formula  case  functional  remark  result
dissociation of SiH₃N(C(CH₃)(NCH(CH₃)₂))(CH(CH₃)₂)* into SiH₂N(C(CH₃)(NCH(CH₃)₂))(CH(CH₃)₂)* and H* on Co/Si-terminated CoSi(100)  -  harmonic transition-state theory on optB88-vdW//rev-vdW-DF2  the same calculation in rev-vdW-DF2 missed its lab check on barriers; it probably has a faster way to split  log10(k_1/s⁻¹), forward step, T = 200 °C 8.6; log10(k_1/s⁻¹), forward step, T = 300 °C 9.5; log10(k_1/s⁻¹), forward step, T = 400 °C 10.1; log10 of the reverse rate constant in s⁻¹ at 300 °C, per site at unit coverages 7.4; log10 of the fraction of gas-phase collisions with the surface that lead to reaction at 300 °C 0.0
reaction IrF₆* + Al* → IrF₅* + AlF* on the Ir(111) surface  -  harmonic transition-state theory on optB88-vdW//rev-vdW-DF2  the same calculation in rev-vdW-DF2 missed its lab check on barriers; the barrier may be too low, as DFT didn't follow the whole path  log10 of the forward reaction rate per site in s⁻¹ at unit coverages and 200 °C 12.1; log10 of the forward reaction rate per site in s⁻¹ at unit coverages and 300 °C 12.2; log10 of the forward reaction rate per site in s⁻¹ at unit coverages and 400 °C 12.2; log10 of the reverse rate constant in s⁻¹ at 300 °C, per site at unit coverages -15.0
the reaction AlCl3* → AlCl2* + Cl* on Rh(111)  -  harmonic transition-state theory on optB88-vdW//rev-vdW-DF2  the same calculation in rev-vdW-DF2 missed its lab check on barriers  log10(k_1/s⁻¹), forward step, T = 200 °C 11.2; log10(k_1/s⁻¹), forward step, T = 300 °C 11.5; log10(k_1/s⁻¹), forward step, T = 400 °C 11.6; log10 of the reverse rate constant in s⁻¹ at 300 °C, per site at unit coverages 10.0; log10 of the fraction of gas-phase collisions with the surface that lead to reaction at 300 °C 0.0
the reaction MoOF* → MoF* + O* on Mo(110) precovered with 6.2 O per nm²  1.12 nm² cell  harmonic transition-state theory on r2SCAN+rVV10//rev-vdW-DF2  the same calculation in rev-vdW-DF2 missed its lab check on clean surfaces' barriers; the layer rearranges into a higher form than its reference, and a lower one may exist; may be too fast, as any rise to the separated fragments isn't counted  log10(k_1/s⁻¹), forward step, T = 200 °C 5.9; log10(k_1/s⁻¹), forward step, T = 300 °C 7.1; log10(k_1/s⁻¹), forward step, T = 400 °C 8.0
the reaction SiBr* → Br* + Si* on Si-terminated tetragonal MoSi2(112)  -  harmonic transition-state theory on optB88-vdW//rev-vdW-DF2  the same calculation in rev-vdW-DF2 missed its lab check on barriers; the surface itself rearranges  log10(k_1/s⁻¹), forward step, T = 200 °C 10.6; log10(k_1/s⁻¹), forward step, T = 300 °C 10.9; log10(k_1/s⁻¹), forward step, T = 400 °C 11.1
the reaction SiI3OCH3* → SiI2OCH3* + I* on Si-terminated TaSi2(10-12)  -  harmonic transition-state theory on r2SCAN+rVV10//rev-vdW-DF2  the same calculation in rev-vdW-DF2 missed its lab check on barriers  log10(k_1/s⁻¹), forward step, T = 200 °C 9.4; log10(k_1/s⁻¹), forward step, T = 300 °C 10.0; log10(k_1/s⁻¹), forward step, T = 400 °C 10.4; log10 of the fraction of gas-phase collisions with the surface that lead to reaction at 300 °C -2.4
the reaction Ru(EtCp)* + H* → Ru* + EtCpH* on Al-terminated RuAl(100)  EtCpH: 1-ethylcyclopentadiene  harmonic transition-state theory on optB88-vdW//rev-vdW-DF2  the same calculation in rev-vdW-DF2 missed its lab check on barriers; the saddle is only one stage's, and another may be higher; a much lower path may exist; DFT didn't follow the whole path  log10 of the forward reaction rate per site in s⁻¹ at unit coverages and 200 °C -13.2; log10 of the forward reaction rate per site in s⁻¹ at unit coverages and 300 °C -8.5; log10 of the forward reaction rate per site in s⁻¹ at unit coverages and 400 °C -5.3; log10 of the reverse rate constant in s⁻¹ at 300 °C, per site at unit coverages 5.8
CH₂CCH* → CHCCH* + H* on Ru(10-11)  -  harmonic transition-state theory on optB88-vdW//rev-vdW-DF2  the same calculation in rev-vdW-DF2 missed its lab check on barriers  log10(k_1/s⁻¹), forward step, T = 200 °C 9.9; log10(k_1/s⁻¹), forward step, T = 300 °C 10.5; log10(k_1/s⁻¹), forward step, T = 400 °C 10.9; log10 of the reverse rate constant in s⁻¹ at 300 °C, per site at unit coverages 6.4
the reaction CH3CH2CHC* → CH3CHCHC* + H* on Si-terminated C49-TiSi2(021) (axes a < c < b)  -  harmonic transition-state theory on r2SCAN+rVV10//rev-vdW-DF2  the same calculation in rev-vdW-DF2 missed its lab check on barriers  log10(k_1/s⁻¹), forward step, T = 200 °C 5.4; log10(k_1/s⁻¹), forward step, T = 300 °C 6.8; log10(k_1/s⁻¹), forward step, T = 400 °C 7.7; log10 of the reverse rate constant in s⁻¹ at 300 °C, per site at unit coverages 4.3
the reaction SiF2* → SiF* + F* on Ni/Si-terminated NiSi(111)  -  harmonic transition-state theory on rev-vdW-DF2  this method missed its lab check on barriers; the surface itself rearranges; no saddle, as the path falls straight to the products  log10(k_1/s⁻¹), forward step, T = 200 °C 8.3; log10(k_1/s⁻¹), forward step, T = 300 °C 8.9; log10(k_1/s⁻¹), forward step, T = 400 °C 9.4; log10 of the reverse rate constant in s⁻¹ at 300 °C, per site at unit coverages 3.6; log10 of the fraction of gas-phase collisions with the surface that lead to reaction at 300 °C 0.0
reaction Al(C2H5)3* + Ti(N(CH3)2)2Cl2* → Al(C2H5)3Cl* + Ti(N(CH3)2)2Cl* on Al-terminated γ-TiAl(110)  -  harmonic transition-state theory on rev-vdW-DF2  this method missed its lab check on barriers; close to its periodic image, so may depend on the cell's size; further bonds break past the saddle  log10 of the forward reaction rate per site in s⁻¹ at unit coverages and 200 °C 3.4; log10 of the forward reaction rate per site in s⁻¹ at unit coverages and 300 °C 5.0; log10 of the forward reaction rate per site in s⁻¹ at unit coverages and 400 °C 6.2; log10 of the reverse rate constant in s⁻¹ at 300 °C, per site at unit coverages 4.6
the reaction Ru(acac)3* → Ru(acac)2* + acac* on Ru/Si-terminated CsCl-type RuSi(110)  acac: acetylacetonate  harmonic transition-state theory on r2SCAN+rVV10//rev-vdW-DF2  the same calculation in rev-vdW-DF2 missed its lab check on barriers; DFT didn't follow the whole path  log10(k_1/s⁻¹), forward step, T = 200 °C 9.8; log10(k_1/s⁻¹), forward step, T = 300 °C 10.5; log10(k_1/s⁻¹), forward step, T = 400 °C 11.0; log10 of the reverse rate constant in s⁻¹ at 300 °C, per site at unit coverages -4.1; log10 of the fraction of gas-phase collisions with the surface that lead to reaction at 300 °C -0.6
MoOCl* → MoCl* + O* on the Si-terminated Mo₃Si(110) surface  -  harmonic transition-state theory on RPBE//rev-vdW-DF2  no saddle was found on the path  log10(k_1/s⁻¹), forward step, T = 200 °C 4.2; log10(k_1/s⁻¹), forward step, T = 300 °C 5.9; log10(k_1/s⁻¹), forward step, T = 400 °C 7.1; log10 of the reverse rate constant in s⁻¹ at 300 °C, per site at unit coverages 8.3
formation of MoO(NH₂)Cl* and HCl* from MoO(NH₂)Cl₂* and H* on the (001) facet of β-Mo₂N terminated by both molybdenum and nitrogen  -  harmonic transition-state theory on rev-vdW-DF2  this method missed its lab check on barriers; the program warned about an electronic state; only an estimate, as no saddle converged  log10 of the forward reaction rate per site in s⁻¹ at unit coverages and 200 °C -14.2; log10 of the forward reaction rate per site in s⁻¹ at unit coverages and 300 °C -9.1; log10 of the forward reaction rate per site in s⁻¹ at unit coverages and 400 °C -5.5; log10 of the reverse rate constant in s⁻¹ at 300 °C, per site at unit coverages 9.2
reaction Ti(N(CH3)2)2(C2H5)Cl* + H* → Ti(N(CH3)2)2Cl* + C2H6* on Al-terminated Al3Ti(110)  -  harmonic transition-state theory on RPBE//rev-vdW-DF2  -  log10 of the forward reaction rate per site in s⁻¹ at unit coverages and 200 °C 10.1; log10 of the forward reaction rate per site in s⁻¹ at unit coverages and 300 °C 10.7; log10 of the forward reaction rate per site in s⁻¹ at unit coverages and 400 °C 11.2; log10 of the reverse rate constant in s⁻¹ at 300 °C, per site at unit coverages -6.0
Al(CH₃)* dissociation into Al* and CH₃* on Ni(111)  -  harmonic transition-state theory on rev-vdW-DF2  this method missed its lab check on barriers  log10(k_1/s⁻¹), forward step, T = 200 °C -1.0; log10(k_1/s⁻¹), forward step, T = 300 °C 1.2; log10(k_1/s⁻¹), forward step, T = 400 °C 2.8; log10 of the reverse rate constant in s⁻¹ at 300 °C, per site at unit coverages 7.3